Within HSE06, GdV₃O₉ (C2/c) is found to have a theoretical least direct gap of 4.23 eV and a theoretical band gap with spin-orbit coupling of 4.22 eV.
The (110) surface of Sc5Pd3 (P4/mmm) was studied in r²SCAN, where its work function equals 3.47 eV.
Within the study of adsorption in HSE06 (starting from r²SCAN's structures), Sm₄PdCu₃(001) (Pmm2) (slab: large) is found to have an adsorption energy of CO by HSE06 of -1.803 eV.
The (01-12) surface of Cr2O3 (R-3c) was studied in r²SCAN+U, where its surface energy equals 1.65 J/m2.